Within r²SCAN+rVV10//rev-vdW-DF2, the loss of one Cl atom from adsorbed SiCl3CH3 to the Co(0001) surface, leaving SiCl2CH3* and Cl* (remark: not checked against measurements) is found to have an energy of reaction with all species adsorbed separately of -1.73 eV. Within hybrid DFT (HSE06), O interstitial near the amorphous HfO2/amorphous In2O3 interface (d = 1.4 Å from interface 1 into a-In2O3, first shell: 2 In / 1 O (charge +2), 4 In (charge -2)) (remark: one site in one model; a metastable level; the glass itself may hold the carrier; not converged with the cell's size; this method missed its lab check) is found to have an ε_vert(-1→-2) − E_VBM(a-In2O3) of 2.45 eV, an E_relax after vertical transition (-1 → -2) of 1.31 eV, an ε_vert(-2→-1) − E_VBM(a-In2O3) of 0.18 eV, an E_relax after vertical transition (-2 → -1) of 0.97 eV and a mass-weighted distortion ΔQ (-1/-2) of 4.6 amu^½ Å. Ir(hfac)(CO)2 adsorbed on Ir(211) precovered with 4.4 Al per nm² (1.82 nm² cell, hfac: hexafluoroacetylacetonate) was studied in rev-vdW-DF2 (remark: it may split as it lands), where its net QTAIM charge on the adsorbate equals -2.21 e, its ΔΦ (after minus before adsorption) equals 0.39 eV and its ω_max of the adsorbate (harmonic) equals 3104 cm-1. a single In adatom on Nb(110) was studied in RPBE (remark: the same calculation in r2SCAN+rVV10 missed its lab check on barriers), where its Ea for hopping along the fast-diffusion direction equals 0.078 eV. C2H2 adsorbed on Si-terminated Mo3Si(110) precovered with 11.8 N per nm² (lateral cell area: 1.35 nm²) was studied in rev-vdW-DF2 (remark: the surface itself rearranges; the layer rearranges into a higher form than its reference, and a lower one may exist; the layer has a lower arrangement that the search missed; may include a further rebuilding of the surface), where its nearest-neighbour C_ads–Si_surf distance equals 1.82 Å, its nearest-neighbour C_ads–Mo_surf distance equals 2.24 Å, its maximum C-H bond length within the adsorbate equals 1.10 Å and its C–C bond length in the adsorbate equals 1.36 Å. a supported Al_4 cluster on bare TaC(100) (most stable cluster geometry obtained, surface reaction not included) was studied in RPBE (remark: the same calculation in r2SCAN+rVV10 missed its lab check), where its cluster binding energy per atom vs. separated adatoms on the surface (positive = bound) equals 0.34 eV, its adatom detachment energy (one atom, final state an isolated adatom) equals 0.52 eV, its energy per atom relative to the bulk metal equals 0.17 eV, its cohesive energy per atom of the adsorbed cluster, including its bonding to the surface, vs. free atoms (positive = bound) equals 2.99 eV and its ΔE of fission into supported clusters of size 2 and 2 equals 0.28 eV. Within ωB97X-D3(BJ), the gas-phase oxidative addition NbCp(CO)3 + H2O → NbHCp(OH)(CO)3 is found to have a Nb partial charge in the first reactant (Hirshfeld scheme) of 0.40 e, a d(O–H) of the reacting bond in the second reactant of 0.96 Å, an O–H Mayer bond order in the second reactant (reacting bond) of 1.00 and a Hirshfeld charge on O in the second reactant of -0.33 e. adsorbed Co(CO)4 on CoAl(110) (mixed Al/Co termination, CH3 precoverage 4.4 nm⁻²) (lateral cell area: 0.91 nm²) was studied in rev-vdW-DF2 (remark: the layer rearranges into a higher form than its reference, and a lower one may exist; a pose with a barely broken bond is lower; an adsorbed state may be short-lived; it may split as it lands), where its minimum Co-Co bond length between adsorbate and surface equals 2.48 Å, its nearest-neighbour Co_ads–Al_surf distance equals 2.69 Å, its nearest-neighbour C_ads–Co_surf distance equals 1.82 Å, its maximum Co-C bond length within the adsorbate equals 2.00 Å and its maximum C-O bond length within the adsorbate equals 1.19 Å. An O atom (of a hydroxyl; neighbours Ga at 1.91 Å (which has 5 O), Zn at 1.93 Å (4 O); H at 0.984 Å; 0.98 Å from the defect) at interstitial H (charge +1; as a hydroxyl; nearest metals Ga at 2.4 Å, Ga at 2.5 Å, Zn at 2.5 Å, Ga at 2.6 Å and Ga at 3.4 Å) in amorphous Ga-Zn oxide (Ga:Zn = 2:1) was studied in LAK ΔSCF on r²SCAN geometries (remark: a learned potential made the glass; includes a lasting rearrangement of the glass; without the cell's charged background, about 0.2 eV higher per unit of positive charge), where its O 1s BE shift vs. mean O BE of the defect-free film equals 0.58 eV. Within r²SCAN+rVV10, the reaction N2H4 → NH2* + NH2* (dissociative adsorption) on unpassivated Au(111) surface (lateral cell area of 1.16 nm²) is found to have a transition-state interatomic distance of the N–N bond broken in the reaction of 2.06 Å and a lower bound on the imaginary frequency of the transition state of 405 cm-1. Within ωB97M-V/SMD//B3LYP-D4, the second transition state (TS2) for breaking the Si-N bond of the Si3N4 model cluster Si(NH2)(OH)2-NHSiH3 with H2F3⁻(aq) (3 further explicit waters, etchant at 1 mol/L, associative path; at this point: H transfer) is found to have a Wiberg bond index of the Si–N bond to the leaving group of 0.58, a partial charge on the central Si from IAO population analysis of 1.87 e and an IAO atomic charge on the departing N atom of -1.06 e. gaseous MoCl2(CO)3 (name: tricarbonyldichloromolybdenum) was studied in G0W0@ωB97X-D3(BJ)//ωB97X-D3(BJ) (remark: not checked against measurements; a ground state's spin is unsure), where its IE of occupied level 1, numbered from the top with degenerate levels merged equals 8.8 eV, its IE of occupied level 2, numbered from the top with degenerate levels merged equals 9.2 eV, its IE of occupied level 3, numbered from the top with degenerate levels merged equals 11.4 eV, its IE of occupied level 4, numbered from the top with degenerate levels merged equals 11.9 eV, its IE of occupied level 5, numbered from the top with degenerate levels merged equals 12.1 eV and its IE of occupied level 6, numbered from the top with degenerate levels merged equals 12.2 eV.